Computed values

* clean (001)-oriented C54 TiSi₂ surface, O atom (bonded to C and Si, and to Ti of the surface) of intact adsorbed SiMe3(OMe), coverage 0.64 per nm²: r2SCAN ΔSCF on r2SCAN+rVV10 geometries (remark: its lab check passed, but had no case like this; the thin slab distorts; the surface is metastable, as it has a lower form; at best metastable, as a reacted form is lower; a bond of the surface opens) O 1s binding energy (referenced to the Fermi level, calibrated to one measured line) 533.66 eV
* initially unpassivated In₀.₅Ga₀.₅As(110) with chlorine adsorbed to an areal density of 16.5 atoms/nm², 1.46 nm² cell: r2SCAN+rVV10 (remark: a rebuilt layer, which a real surface needn't reach; the alloy is an ordered stand-in) number of cleaved back bonds in the supercell 19
* wurtzite aluminum nitride, zinc–yttrium complex (Zn_Al–Y_Al), charge 0, spin 1/2, about Cs symmetry, nucleus: N with 2 Al at 1.86 to 1.87 Å, 1 Zn at 2.07 Å and 1 Y at 2.17 Å, with the most spin: PBEsol on HSE06 geometries ¹⁴N Fermi contact hyperfine constant 15.1 MHz, ¹⁴N dipolar HFCC A_dip (A∥ = A_iso + 2A_dip) 19.9 MHz, ¹⁴N nuclear quadrupole coupling constant 3.37 MHz, atomic spin population (Voronoi partitioning) 0.424 electrons
* gas-phase dissociative ionization e⁻ + BH(tBu)2 → BH(tBu) + tBu⁺ + 2 e⁻: B2GP-PLYP-D3(BJ)//ωB97X-D3(BJ) (remark: not checked against measurements) Eth (thermochemical, 0 K) 10.60 eV
* zircon-type ZrSiO₄, yttrium–fluorine complex (Y_Zr–F_O), charge +1, spin 1/2, about C1 symmetry, nucleus: Y with 7 O at 2.15 to 2.62 Å and 1 F at 2.34 Å, part of the defect, 2.62 Å from the atom with the most spin: DD-PBE0 on HSE06 geometries (remark: the isotropic part lacks core polarization) isotropic HFCC of ⁸⁹Y 3.87 MHz, ⁸⁹Y uniaxial hyperfine constant (A∥ − a_iso)/2 -1.08 MHz
* clean Ir(111) surface, Cl atom (bonded to W, and to Ir of the surface; Cl-W 2.55 Å, Cl-surface Ir 2.40 Å; one of 2 alike) of intact adsorbed WCl5, coverage 0.98 per nm²: RPBE ΔSCF on r2SCAN+rVV10 geometries (remark: not checked against measurements) Cl 2p3/2 BE shift (after adding the work function of the surface without adsorbates, reference: Cl attached to H in HCl vapor) -3.79 eV
* the reaction H2* → 2 H* on Ru(10-15) precovered with 2.4 Me-amd per nm², 1.69 nm² cell, Me-amd: N,N'-dimethylacetamidinate: rev-vdW-DF2 (remark: this method missed its lab check on clean surfaces' barriers; an adsorbed state may be short-lived; it may split as it lands) activation barrier relative to the adsorbed reactant 0.28 eV
* zinc-blende gallium antimonide (space group F4̄3m, No. 216), antimony–gallium divacancy (V_Sb–V_Ga), in its lowest form at each charge: HSE06 (remark: not checked against measurements) ΔEf (q = 0) at a hydrostatic volume change ΔV/V0 = -1.5% -7 meV, ΔEf (q = 0) at a hydrostatic volume change ΔV/V0 = +1.5% -11 meV, formation energy relative to the unstrained crystal at -2% biaxial strain in the (001) plane, most stable orientation, defect charge 0 -72 meV, formation energy relative to the unstrained crystal at +2% biaxial strain in the (001) plane, most stable orientation, defect charge 0 -71 meV, formation enthalpy change of the defect in charge state 0 with uniaxial loading along [110] to -1% strain, preferred orientation -20 meV, formation enthalpy change of the defect in charge state 0 with uniaxial loading along [110] to +1% strain, preferred orientation -22 meV
* a single Zn adatom at a B step (with a triangular microfacet) of Ag(111): r2SCAN+rVV10 (remark: this method missed its lab check on barriers; a lower route may have been missed) hopping barrier for interlayer transport down the step, measured from the upper-edge site 0.191 eV
* Ni (nickel) (space group Fm3̄m, No. 225), cobalt–vacancy pair (V_Ni–Co_Ni), in the lowest form on its migration path: PBEsol (remark: a rival form or path lies close; the same calculation in RPBE missed its lab check) elastic dipole P, with Pij = P δij (positive for expansion of the host) -5.4 eV
* SiH₃CH₃* → SiH₂CH₃* + H* over Si-terminated CoSi₂(111) in the presence of 1.8 PF₃ per nm², 1.12 nm² cell: harmonic transition-state theory on RPBE//rev-vdW-DF2 (remark: any barrier to entering the layer is left out) log10 of the reactive uptake coefficient at 300 °C, excluding site blocking by the layer -10.2
* one Cl atom on free-standing monolayer 1H-WS₂ with two S vacancies, one in each face and as close as they can be, at the transition state for passing through: r2SCAN+rVV10 (remark: bonds of the sheet break open) net magnetic moment 1 Bohr magnetons, μ_anti,max (PAW sphere) 0.47 Bohr magnetons, largest magnitude among the atomic moments, PAW sphere 0.60 Bohr magnetons
* TaAl₃ (tantalum trialuminide) (space group I4/mmm, No. 139), D022 structure, under a constant hydrostatic pressure of 8 GPa, in tension along [100], other stresses relaxed, stress and strain counted from the hydrostatic state: r2SCAN separation of the tantalum–aluminum neighbours most extended by the load at 12.5% applied tensile strain 2.976 angstrom
* diamond cubic Si (space group Fd-3m), Sb on Si's site next to interstitial Si, in its lowest form at each charge: HSE06 ΔEf (q = 0) at a hydrostatic volume change ΔV/V0 = -1.5% 218 meV, ΔEf (q = 0) at a hydrostatic volume change ΔV/V0 = +1.5% -215 meV, formation energy relative to the unstrained crystal at -2% biaxial strain in the (001) plane, most stable orientation, defect charge 0 -99 meV, formation energy relative to the unstrained crystal at +2% biaxial strain in the (001) plane, most stable orientation, defect charge 0 -607 meV, formation enthalpy change of the defect in charge state 0 with uniaxial loading along [110] to -1% strain, preferred orientation -27 meV, formation enthalpy change of the defect in charge state 0 with uniaxial loading along [110] to +1% strain, preferred orientation -188 meV
* cubic scandia, nickel interstitial defect, in the growth that favours it most, with chemical potentials relative to the elements of 0 eV for Ni: r2SCAN with HSE06 band edges (remark: a lower state may be missing; an unsure finite-size correction; not checked against measurements) formation energy (charge +4, Fermi level at VBM) -4.22 eV
* vitreous La₂Si₂O₇, reaction Si-O + H2S → Si-SH + H-O of one molecule with one Si-O bond, at one 1.61 Å bond picked for a low transition state, with the attacked Si bonded to 4 O, and the leaving O to 1 Si and 2 La at angles of 99° and 109° to the bond: r2SCAN+rVV10 (remark: this method missed its lab check on reaction energies; a learned potential made the glass; other bonds change too; the search is unsure in glasses with a metal; the attacked bond doesn't fully break) reaction energy relative to the gas-phase molecule and the pristine glass (negative = exothermic) 0.75 eV
* reaction PtO(Cp)* → Pt(Cp)* + O* on Pt(111): harmonic transition-state theory on rev-vdW-DF2 (remark: this method missed its lab check on barriers; an adsorbate's ring lies on the surface, and has nearly left its metal) log10 of the forward rate coefficient in s⁻¹ at 200 °C 9.5, log10 of the forward rate coefficient in s⁻¹ at 300 °C 10.2, log10 of the forward rate coefficient in s⁻¹ at 400 °C 10.7
* an extra O atom in amorphous Zr41Si11N48, in one cell, at the highest saddle of the easiest endless path, with nearby atoms Zr 2.04, Zr 2.06, Si 2.36 Å away, without zero-point energy: RPBE on rescaled r2SCAN geometries (remark: not checked against measurements; for H in metallic glasses such barriers are mostly above the measured ones; a learned potential made the glass) permeation activation energy EP per atom relative to O₂ gas in its triplet state -2.00 eV
* gas-phase reaction [Cd(OEt)2]2 → 2 Cd(OEt)2: a collision-limit estimate on ωB97M(2)//PBE0-D3(BJ) (remark: not checked against measurements) upper bound on log10(k∞/s⁻¹) at 200 °C 1.2
* β-silicon nitride, titanium–carbon complex (Ti_Si–C_Si), charge +1, spin 1/2, about C1 symmetry, nucleus: N with 3 Si at 1.74 to 1.75 Å, 2.81 Å from the atom with the most spin: PBEsol on HSE06 geometries ¹⁴N Fermi contact hyperfine constant 4.51 MHz, ¹⁴N dipolar HFCC A_dip (A∥ = A_iso + 2A_dip) 4.36 MHz, ¹⁴N nuclear quadrupole coupling constant -1.58 MHz, atomic spin population (Voronoi partitioning) 0.081 electrons
* anation of aqueous [Mn(H₂O)₆]²⁺ by Br⁻ yielding [MnBr(H₂O)₅]⁺ + H₂O: r2SCAN-D4/SMD//B3LYP-D4 with no outer waters (remark: the same calculation in ωB97M-V/SMD missed its lab check; the method's mean absolute error on like measurements is 10.1 log units) log10 K_assoc at T = 25 °C 7.1
* (110) surface of NiF₂, reaction Ni* + 2 F* + 2 HBr(g) → Ni vacancy + NiBr2(g) + 2 HF(g) at a top Ni atom (originally bonded to 5 F), 1.20 nm² cell: HSE06-D3(BJ)//r2SCAN+rVV10 (remark: r2SCAN+rVV10 missed its lab check on which materials etch) overall reaction energy per removed atom 3.64 eV
* adsorbate-free GaN(101̄0), etch step SOCl2(g) → Cl (on 1 Ga) + SOCl (on 1 Ga and 1 N) (SOCl2 breaking its S-Cl bond), 0.99 nm² cell: HSE06-D3(BJ)//r2SCAN+rVV10 theoretical band gap of the thin slab before the reaction step, including surface states 2.82 eV, pre-reaction highest occupied energy level of the slab with respect to vacuum -6.30 eV, E_LUMO − E_vac of the slab before reaction -3.49 eV
* SiH₂Cl₂* dissociation into SiH₂Cl* and Cl* on Si-terminated Mo₃Si(110) with 17.7 preadsorbed Mo atoms per nm², 1.35 nm² cell: harmonic transition-state theory on rev-vdW-DF2 (remark: this method missed its lab check on clean surfaces' barriers; an adsorbed state may be short-lived; it may split as it lands; may be too fast, as any rise to the separated fragments isn't counted; a reactant or product has no intact minimum; further bonds break past the saddle) log10 of the forward rate coefficient in s⁻¹ at 200 °C 12.4, log10 of the forward rate coefficient in s⁻¹ at 300 °C 12.5, log10 of the forward rate coefficient in s⁻¹ at 400 °C 12.5